Computed values

| Crystal | Space group | Theory | Remark | Magnetization M [μB/atom] | experiment |
|---|---|---|---|---|---|
| DyO4Sr3 | C2/m | r2SCAN+rVV10 | 4f moments left out | 0.00 | - |
| ordered Zr1.5Ti0.5BeB3 | P6/mmm | r2SCAN | - | 0.00 | - |
| C4RuSc3 | C2/m | r2SCAN | - | 0.00 | - |
| Ni3Pt | P6_3/mmc | r2SCAN | - | 0.71 | Ni0.75Pt0.25 (alloy): saturation moment per atom 0.44 μB |
| GaVO4 | P2/c | r2SCAN | - | 0.00 | - |
| ordered CaSn0.5Si0.5O2Br | P-1 | r2SCAN+rVV10 | - | 0.00 | - |
| HfO8Sn3 | Immm | r2SCAN | - | 0.00 | - |
| monoclinic WO2 | P21/c | r2SCAN | - | 0.00 | - |